Formula, Space group, Case, Theory, Remark, Result
Ga4PAs2Sb, I-42m, -, DFT-PBE, without LO-TO splitting, highest optical phonon frequency at Γ 329 cm-1
NiBr₂, -, "two-dimensional (2D) nanosheet, lattice parameters set to NiCl₂ values", PW91+U, -, ionisation energy 6.4 eV